Simulation summary

MnPdNi4 (F-43m, No. 216), N_i (q = 0) defect, calculated in a cell of 24 atoms by PBEsol -> maximum displacement of a host atom from its unrelaxed position 0.347 Å
NbPt (P4/mmm, No. 123), H_i (q = 0) defect, calculated in a cell of 32 atoms by r2SCAN -> maximum displacement of a host atom from its unrelaxed position 0.047 Å
Sr2ZnAsBi (P21/m, No. 11), Ar_i (q = 0) defect, calculated in a cell of 30 atoms by r2SCAN -> maximum displacement of a host atom from its unrelaxed position 0.723 Å
Cd6Se5Te (Pmm2), neutral O interstitial, 24-atom cell by r2SCAN -> maximum displacement of a host atom from its unrelaxed position 0.511 Å
Fe13Si3 (Pm-3m, No. 221), C_i (q = 0) defect, calculated in a cell of 32 atoms by PBEsol -> maximum displacement of a host atom from its unrelaxed position 0.357 Å
Ru5Rh (R32, No. 155), C_i (q = 0) defect, calculated in a cell of 24 atoms by r2SCAN -> maximum displacement of a host atom from its unrelaxed position 0.120 Å
CaGa2O4 (Fd-3m), neutral H interstitial, 28-atom cell by r2SCAN (remark: doubtful: the cells may differ in a second way, such as a distortion that only some of them made, so their differences needn't come from the stated change) -> maximum displacement of a host atom from its unrelaxed position 0.971 Å
ScTaFe4 (F-43m), neutral C interstitial, 24-atom cell by r2SCAN -> maximum displacement of a host atom from its unrelaxed position 0.481 Å